Simulation summary

nonpolar layered hexagonal Al0.67Sc0.33N with its layers held flat and magnesium substituting for 8.33% of the cations and oxygen for 8.33% of the anions, relaxed lattice parameters and positions (zero stress), one Al28Sc16Mg4N44O4 SQS, no configurational averaging
functional: DFT (LDA)
remark: not checked against measurements
energy relative to the wurtzite phase: 26.0 meV per formula unit

Sc_Ga + O_N complex at the (21-30)-plane 180° domain wall in wurtzite GaN, array of kinks spaced 2.5 cells apart on an IDB*, wall moves as the kinks move, defect of charge +1 with its members at (0.333, 0.667, 0) and (-0.333, 0.333, 0) of the non-polar parent cell, wall area 87 Å²/defect
functional: r2SCAN+rVV10
shortest bond of Sc (at its best place at the wall): 2.01 Å
Bader charge of Sc (at its best place at the wall): 1.92 e
shortest bond of O (at its best place at the wall): 1.95 Å
Bader charge of O (at its best place at the wall): -1.38 e
shortest bond of Sc (in its preferred domain): 2.03 Å
Bader charge of Sc (in its preferred domain): 1.92 e

Al self-diffusion in bulk fcc Al
functional: DFT (PBEsol)
remark: the same calculation in r2SCAN missed its lab check
formation energy of the Al vacancy: 0.76 eV
formation energy of the Al self-interstitial: 3.03 eV

the reaction SiH4* + Cl* → SiH3* + HCl* on Si-terminated C54-TiSi2(111)
functional: harmonic transition-state theory on optB88-vdW//rev-vdW-DF2
remark: the same calculation in rev-vdW-DF2 missed its lab check on barriers
log10 of the backward rate constant in s⁻¹ (300 °C, per site at unit coverages): 9.2

TiNF3(a) → TiNF2(a) + F(a) on TiN(100)-N/Ti
functional: RPBE//rev-vdW-DF2
activation barrier from the adsorbed reactant: 1.33 eV

WOCl on Si-terminated tetragonal WSi2(112)
functional: r2SCAN+rVV10//rev-vdW-DF2
remark: the same calculation in rev-vdW-DF2 missed its lab check on binding energies
harmonic free energy of adsorption at 10 Pa (200 °C): -4.79 eV
harmonic free energy of adsorption at 10 Pa (300 °C): -4.49 eV
harmonic free energy of adsorption at 10 Pa (400 °C): -4.19 eV

the gas-phase reaction InMe(NMe2)2 → In(NMe2)2 + Me
functional: r2SCAN-D4//PBE0-D3(BJ)
remark: not checked against measurements
bond dissociation enthalpy at 298 K: 216.8 kJ/mol

amorphous InGaO_x (In/Ga = 1/2), O atom (neighbours Ga at 1.88 Å (which has 4 O), Ga at 2.08 Å (5 O), In at 2.22 Å (5 O), In at 2.35 Å (6 O); 2.41 Å from the defect) at an O vacancy (charge +1; the missing O was bonded to 1 In and 2 Ga; nearest metals Ga at 1.5 Å, Ga at 1.9 Å, In at 2.4 Å, Ga at 3.5 Å and Ga at 3.5 Å)
functional: LAK on r2SCAN geometries
remark: not checked against measurements; a learned potential made the glass; this form is never the stable one in HSE06
isotropic ¹⁷O hyperfine coupling: -43.5 MHz
principal ¹⁷O hyperfine value (smallest in size): -30.6 MHz
principal ¹⁷O hyperfine value (middle in size): -30.8 MHz
principal ¹⁷O hyperfine value (largest in size): -69.1 MHz